Calculations on CdPb3S4 (R-3m, No. 166) with HSEsol yield a computed bandgap of 0.98 eV.